Co3Ga2Ge [Cmmm]; DFT (r2SCAN); V/N 12 Å3/atom
MAX-phase V₂GeC; DFT (r2SCAN); shear modulus 108 GPa; tensile modulus 273 GPa; Poisson's coefficient ν 0.27; ρ_calc 6.60 g cm⁻³; incompressibility K 196 GPa; universal elastic anisotropy index 0.63 [lab value: density 6.49 g/cm³ (theoretical density from lattice parameters), bulk modulus 165 GPa (MAX phase)]
RbCr(SO₄)₂ [P-3]; r²SCAN+U; chromium site moment 2.45 μB
Ti₄VFe₃ [P4/mmm]; DFT (r2SCAN); Vzz(V) 4.80 ×10²¹ V/m²; V quadrupolar asymmetry parameter ηQ 0.00; magnitude of CQ(V) 6.03 MHz; highest zero-field quadrupole resonance frequency of the V nuclei 1.29 MHz
Rh₂SeSCl₂ [Cm]; r²SCAN+rVV10; hole DOS mass mdh 2.8 m_e; NV (300 K) 1.2e+20 cm^-3; valence-band separation Ev1 − Ev2 0.34 eV
Y(SeO₄)F [C2/m]; DFT (r2SCAN); mean atoms-in-molecules (AIM) charge on Y 2.39 e; mean atoms-in-molecules (AIM) charge on Se 3.06 e; mean atoms-in-molecules (AIM) charge on O -1.16 e; mean atoms-in-molecules (AIM) charge on F -0.79 e
Tl₃BiTe [P2₁/m]; r²SCAN+rVV10; mean atoms-in-molecules (AIM) charge on Tl 0.29 e; mean atoms-in-molecules (AIM) charge on Bi -0.16 e; mean atoms-in-molecules (AIM) charge on Te -0.70 e
BaYPd₈B₂ [P6/mmm]; DFT (r2SCAN); bulk modulus K 130 GPa